DFT results

DFT (LDA) gives polar orthorhombic (Pca21) HfO2 with La on 3.12% of the cation sites, Y on 3.12% of the cation sites and compensating vacancies on 1.56% of the O sites (stress-free, one quasi-random Hf30LaYO63 cell, uniform polarization reversal through the tetragonal structure) (remark: not checked against measurements; the tetragonal structure is distorted) a switching barrier of 63.8 meV per formula unit, an energy of the reversed state relative to the start, with the dopants left in place of 30.2 meV per formula unit and a spontaneous polarization (half the charge switched along c) of 51.2 μC/cm².
r2SCAN+rVV10 predicts that wurtzite-type AlN with zinc substituted on 8.33% and tin on 8.33% of the cation sites (σ = 0, Al40Zn4Sn4N48 SQS (one configuration), lowest path found for P reversal of 48 f.u., no constraint on the path) (remark: not checked against measurements) has a switching barrier of 93.4 meV per formula unit.
DFT (LDA) gives polar o-HfO2 with 6.25% of the cations replaced by Lu and 1.56% of the O sites left vacant as compensation (biaxially strained (+2%) (111) film, single Hf30Lu2O63 SQS, coherent polarization reversal through the tetragonal structure) (remark: not checked against measurements) a switching barrier of 47.6 meV per formula unit, an energy of the reversed state relative to the start, with the dopants left in place of 8.7 meV per formula unit and a spontaneous polarization (half the charge switched along c) of 47.8 μC/cm².
DFT (LDA) gives polar orthorhombic (Pca21) HfO2 with uncompensated vacancies on 3.12% of the O sites ((111) film at +2% biaxial strain, Hf32O62 cell, uniform polarization reversal with the polar and spacer layers swapping roles) (remark: not checked against measurements; another path to the same state is lower) a switching barrier of 115.8 meV per formula unit.
DFT-PBEsol predicts that wurtzite AlN with Zn on 16.7% of the cation sites and Si on 16.7% of the cation sites ((0001) film at +3% biaxial strain, one quasi-random Al32Zn8Si8N48 cell, lowest unconstrained path found for polarization reversal in 48 formula units) (remark: not checked against measurements) has a switching barrier of 75.4 meV per formula unit.
r2SCAN+rVV10 gives polar Pca2₁ HfO2 with cation-site fractions of 6.25% Mg and 6.25% W (σ = 0, Hf28Mg2W2O64 SQS (one configuration), lowest path found for P reversal of 32 f.u., no constraint on the path) (remark: not checked against measurements) a switching barrier of 51.2 meV per formula unit.
DFT-PBEsol gives polar Pca2₁ HfO2 with cation-site fractions of 3.12% Ba and 6.25% Ta (zero stress, single Hf29Ta2BaO64 SQS cell, homogeneous polarization switching with polar and spacer layers interchanged) (remark: not checked against measurements) a switching barrier of 69.4 meV per formula unit, an energy of the reversed state relative to the start, with the dopants left in place of -0.1 meV per formula unit and a spontaneous polarization (half the charge switched along c) of 53.9 μC/cm².
DFT (LDA) gives polar o-HfO2 with 6.25% of the cations replaced by Nd and 1.56% of the O sites left vacant as compensation ((111) thin film, in-plane biaxial strain 0%, one Hf30Nd2O63 quasirandom supercell, homogeneous ferroelectric switching along the Pbcm path in which O²⁻ penetrates the cation planes) (remark: not checked against measurements) a switching barrier of 153.3 meV per formula unit, an energy of the reversed state relative to the start, with the dopants left in place of 4.2 meV per formula unit and a spontaneous polarization (half the charge switched along c) of 66.3 μC/cm².
DFT-PBEsol gives hexagonal wurtzite AlN with a cation-site Ca fraction of 2.08% and an anion-site O fraction of 2.08% (no applied stress, one quasirandom Al47CaN47O supercell, single-domain homogeneous reversal by way of the h-BN-type structure) (remark: not checked against measurements) a switching barrier of 186.1 meV per formula unit, an energy of the reversed state relative to the start, with the dopants left in place of 0.0 meV per formula unit and a spontaneous polarization (half the charge switched along c) of 130.9 μC/cm².
DFT (LDA) predicts that polar o-HfO2 with 6.25% of the cations replaced by Sc and 1.56% of the O sites left vacant as compensation (Hf30Sc2O63 SQS (one configuration), (001) film strained biaxially by +2%, collective polarization reversal with role reversal of polar and spacer layers) (remark: not checked against measurements) has a switching barrier of 24.6 meV per formula unit, an energy of the reversed state relative to the start, with the dopants left in place of 8.4 meV per formula unit and a spontaneous polarization (half the charge switched along c) of 47.3 μC/cm².
DFT-PBEsol gives polar Pca2₁ HfO2 with cation-site fractions of 6.25% La and 6.25% Nb ((001) thin film, in-plane biaxial strain +2%, one Hf28La2Nb2O64 quasirandom supercell, homogeneous ferroelectric switching along the Pbcm path in which O²⁻ penetrates the cation planes) (remark: not checked against measurements) a switching barrier of 163.1 meV per formula unit, an energy of the reversed state relative to the start, with the dopants left in place of 1.4 meV per formula unit and a spontaneous polarization (half the charge switched along c) of 72.2 μC/cm².
DFT-r2SCAN predicts that wurtzite-type Al0.75Sc0.25N containing 2.08 at.% substitutional phosphorus on an anion basis (no applied stress, one quasirandom Al36Sc12PN47 supercell, single-domain homogeneous reversal by way of the h-BN-type structure) (remark: not checked against measurements) has a switching barrier of 163.1 meV per formula unit, an energy of the reversed state relative to the start, with the dopants left in place of 14.2 meV per formula unit and a spontaneous polarization (half the charge switched along c) of 113.6 μC/cm².
DFT-r2SCAN gives polar Pca2₁ HfO2 with cation-site fractions of 3.12% Si and 3.12% Sn (zero stress, single Hf30SiSnO64 SQS cell, homogeneous polarization switching with polar and spacer layers interchanged) (remark: not checked against measurements; another path to the same state is lower) a switching barrier of 30.0 meV per formula unit.
r2SCAN+rVV10 gives polar orthorhombic (Pca21) HfO2 with Sc on 9.38% of the cation sites and P on 9.38% of the cation sites (stress-free, one quasi-random Hf26Sc3P3O64 cell, uniform polarization reversal with oxygen crossing the cation planes, through Pbcm) (remark: not checked against measurements) a switching barrier of 152.8 meV per formula unit, an energy of the reversed state relative to the start, with the dopants left in place of 7.4 meV per formula unit and a spontaneous polarization (half the charge switched along c) of 75.7 μC/cm².
HSE06 on r2SCAN+rVV10 geometries predicts that wurtzite-structure ZnO with 8.33% cation-site occupancy by gallium and 4.17% charge-compensating metal-site vacancies (no applied stress, one quasirandom Zn42Ga4O48 supercell, single-domain homogeneous reversal by way of the h-BN-type structure) (remark: not checked against measurements) has a switching barrier of 105.1 meV per formula unit.
r2SCAN+rVV10 gives wurtzite Al0.75Sc0.25N with Si on 8.33% of the cation sites and C on 8.33% of the anion sites (stress-free, one quasi-random Al32Sc12Si4C4N44 cell, lowest unconstrained path found for polarization reversal in 48 formula units) (remark: not checked against measurements) a switching barrier of 85.4 meV per formula unit.
HSE06 on r2SCAN+rVV10 geometries predicts that polar orthorhombic (Pca21) HfO2 with Ho on 6.25% of the cation sites and compensating vacancies on 1.56% of the O sites (stress-free, one quasi-random Hf30Ho2O63 cell, uniform polarization reversal with the polar and spacer layers swapping roles) (remark: not checked against measurements; may be too low, as this method's own top may lie elsewhere; another path to the same state is lower) has a switching barrier of 52.8 meV per formula unit.
DFT-r2SCAN gives wz-ZnO with a cation-site Be concentration of 8.33% ((0001) epitaxial film, -1% biaxial strain, alloy modeled by one Zn44Be4O48 SQS, polarization reversal of 48 formula units along the lowest path found without constraints) (remark: not checked against measurements) a switching barrier of 61.3 meV per formula unit.
DFT (LDA) predicts that wurtzite-type GaN with beryllium substituted on 25% and tin on 25% of the cation sites (σ = 0, Ga24Be12Sn12N48 SQS (one configuration), lowest path found for P reversal of 48 f.u., no constraint on the path) (remark: not checked against measurements) has a switching barrier of 95.0 meV per formula unit.
DFT (LDA) predicts that wurtzite-type GaN with lithium substituted on 4.17% and hafnium on 8.33% of the cation sites (no applied stress, one quasirandom Ga42Hf4Li2N48 supercell, single-domain homogeneous reversal by way of the h-BN-type structure) (remark: not checked against measurements) has a switching barrier of 359.1 meV per formula unit, an energy of the reversed state relative to the start, with the dopants left in place of -0.5 meV per formula unit and a spontaneous polarization (half the charge switched along c) of 132.0 μC/cm².
DFT-r2SCAN gives wurtzite-type GaN with zinc substituted on 12.5% and tin on 12.5% of the cation sites (no applied stress, one quasirandom Ga36Zn6Sn6N48 supercell, single-domain homogeneous reversal by way of the h-BN-type structure) (remark: not checked against measurements) a switching barrier of 405.2 meV per formula unit, an energy of the reversed state relative to the start, with the dopants left in place of -2.3 meV per formula unit and a spontaneous polarization (half the charge switched along c) of 128.7 μC/cm².
DFT (LDA) gives ferroelectric orthorhombic (Pca2_1) Hf0.5Zr0.5O2 with 1.56% uncompensated oxygen vacancies (per O site) ((001) epitaxial film, 0% biaxial strain, alloy modeled by one Hf16Zr16O63 SQS, polarization reversal of 32 formula units along the lowest path found without constraints) (remark: not checked against measurements; a path that begins at a vacancy wasn't tried) a switching barrier of 34.8 meV per formula unit.
DFT-r2SCAN predicts that polar orthorhombic (Pca21) Hf0.75Zr0.25O2 with Mg on 6.25% of the cation sites and compensating vacancies on 3.12% of the O sites (stress-free, one quasi-random Hf23Zr7Mg2O62 cell, uniform polarization reversal with the polar and spacer layers swapping roles) (remark: not checked against measurements) has a switching barrier of 58.5 meV per formula unit, an energy of the reversed state relative to the start, with the dopants left in place of 36.9 meV per formula unit and a spontaneous polarization (half the charge switched along c) of 44.1 μC/cm².
DFT-r2SCAN gives wurtzite GaN with Be on 25% of the cation sites and Hf on 25% of the cation sites (stress-free, one quasi-random Ga24Be12Hf12N48 cell, lowest unconstrained path found for polarization reversal in 48 formula units) (remark: not checked against measurements) a switching barrier of 61.1 meV per formula unit.
r2SCAN+rVV10 gives polar o-ZrO2 with 6.25% of the cations replaced by Er and 1.56% of the O sites left vacant as compensation ((111) epitaxial film, +2% biaxial strain, alloy modeled by one Zr30Er2O63 SQS, polarization reversal of 32 formula units along the lowest path found without constraints) (remark: not checked against measurements) a switching barrier of 11.7 meV per formula unit.
DFT (LDA) predicts that polar o-HfO2 with 6.25% of the cations replaced by Sr and 3.12% of the O sites left vacant as compensation ((111) epitaxial film, 0% biaxial strain, alloy modeled by one Hf30Sr2O62 SQS, polarization reversal of 32 formula units along the lowest path found without constraints) (remark: not checked against measurements) has a switching barrier of 24.6 meV per formula unit.
DFT-r2SCAN predicts that polar o-Hf0.5Zr0.5O2 with 6.25% of the cations replaced by Mg and 3.12% of the O sites left vacant as compensation ((001) epitaxial film, +2% biaxial strain, alloy modeled by one Hf15Zr15Mg2O62 SQS, polarization reversal of 32 formula units along the lowest path found without constraints) (remark: not checked against measurements) has a switching barrier of 17.8 meV per formula unit.
DFT-PBEsol predicts that polar orthorhombic (Pca21) Hf0.5Zr0.5O2 with Al on 6.25% of the cation sites and F on 3.12% of the anion sites (stress-free, one quasi-random Hf15Zr15Al2O62F2 cell, uniform polarization reversal through the tetragonal structure) (remark: not checked against measurements; the tetragonal structure is distorted) has a switching barrier of 56.5 meV per formula unit, an energy of the reversed state relative to the start, with the dopants left in place of 21.4 meV per formula unit and a spontaneous polarization (half the charge switched along c) of 48.4 μC/cm².
DFT-PBEsol predicts that wurtzite-structure AlN with 6.25% cation-site occupancy by zirconium and 2.08% charge-compensating metal-site vacancies (Al44Zr3N48 SQS (one configuration), (0001) film strained biaxially by -1%, homogeneous +P to -P or reverse switching through the layered hexagonal structure) (remark: not checked against measurements) has a switching barrier of 360.8 meV per formula unit, an energy of the reversed state relative to the start, with the dopants left in place of 0.2 meV per formula unit and a spontaneous polarization (half the charge switched along c) of 129.8 μC/cm².
r2SCAN+rVV10 predicts that polar Pca2₁ HfO2 with cation-site fractions of 3.12% Si and 3.12% Ce (zero stress, single Hf30SiCeO64 SQS, homogeneous polarization switching via the tetragonal phase) (remark: not checked against measurements; the tetragonal structure is distorted) has a switching barrier of 38.9 meV per formula unit, an energy of the reversed state relative to the start, with the dopants left in place of -8.6 meV per formula unit and a spontaneous polarization (half the charge switched along c) of 48.8 μC/cm².
HSE06 on r2SCAN+rVV10 geometries gives wz-ZnO with a cation-site Ca concentration of 25% ((0001) epitaxial film, -2% biaxial strain, alloy modeled by one Zn36Ca12O48 SQS, polarization reversal of 48 formula units along the lowest path found without constraints) (remark: not checked against measurements) a switching barrier of 41.4 meV per formula unit.
HSE06 on r2SCAN+rVV10 geometries gives polar orthorhombic (Pca21) Hf0.25Zr0.75O2 with La on 6.25% of the cation sites and compensating vacancies on 1.56% of the O sites (stress-free, one quasi-random Zr23Hf7La2O63 cell, lowest unconstrained path found for polarization reversal in 32 formula units) (remark: not checked against measurements) a switching barrier of 31.1 meV per formula unit.